the (010) orthorhombic MnCoSi surface (space group Pnma) (thickness t = 5.4 Å) was studied in DFT-PBEsol, where its work function equals 4.8 eV. ScGaAl2N4 (space group Cm) was studied in MACE-MPA-0 (machine-learned potential), where its average volume per atom equals 12 Å³ per atom. the (110) β-Ga2O3 surface (thickness t = 6.0 Å) was studied in HSE06@PBE, where its calculated minimum direct band gap equals 3.952 eV. Measurements on bulk Ga2O3 (β, C2/m) find a smallest direct gap of 4.9 eV (ARPES). Neutral antisite Al on the Te sublattice in Al2CTe (space group R3m) (64-atom host supercell) was studied in DFT-PBEsol, where its calculated energy of the lowest unoccupied state relative to the highest occupied state equals 0.000 eV. Within DFT-PBE, a Se atom occupying an I lattice site in Ba2OI2 (space group Ibam) (12.5% Se doping) is found to have a total spin moment ms of the cell of 0.998 Bohr magnetons and a largest single-site spin moment (m_max) of 0.407 Bohr magnetons. An In atom occupying a Ge lattice site (site 2 of 2) in Ge2Sb2Te5 (space group Cm) (site fraction 1/8) was studied in DFT-r2SCAN (remark: doubtful: it includes the strain energy of another functional's geometry), where its substitution energy equals -0.6 eV. Within DFT-PBE, the (001) Ti surface (space group Fm-3m) (thickness t = 12.3 Å) is found to have a ⟨dNN⟩ of 2.824 Å, a slab thickness between the outermost nuclei of 10.06 Å and a min. internuclear distance of 2.785 Å. Within r2SCAN+D3(BJ), InAlPAs (space group P3m1) is found to have a calculated Eg of 1.4 eV. The (0001) surface of Mn3Sn (space group P63/mmc) (4.3 Å film) was studied in DFT-PBE, where its DOS near EF (about ±0.2 eV) equals 1.093 states/eV per atom, its spin polarization P close to the Fermi level equals -49.46 % and its largest single-site spin moment (m_max) equals 3.109 Bohr magnetons. Within DFT-PBE, PtNiGe2 (space group P21/c) (remark: doubtful: it includes the strain energy of another functional's geometry) is found to have an E_f of -0.3 eV/atom. Within DFT-PBE, the (111) K2Te surface (space group Fm-3m) (thickness t = 14.3 Å) is found to have a VBM depth below vacuum of 3.5 eV. Within DFT (LDA), a free-standing 2D crystal of Cd2AsPSe6 (remark: doubtful) is found to have a VBM depth below vacuum of 5.9 eV. Within PET-OMAD-S (machine-learned potential), Ta2CuAl (space group Pmmm) is found to have a lowest optical-branch frequency at the BZ center (negative for an imaginary mode) of 68.96 cm^-1. the (100) TiW surface (space group Cmmm) (thickness t = 4.7 Å) was studied in DFT-PBE (remark: doubtful: it includes the strain energy of another functional's geometry), where its γ_surf equals 2.7 J/m^2. Within r2SCAN+D3(BJ), Ga4TeSeS2 (space group Cm) is found to have an E_f of -0.6 eV/atom. Within DFT-PBEsol, a free-standing 2D crystal of IrO2 is found to have a calculated energy of the lowest unoccupied state relative to the highest occupied state of 0.000 eV.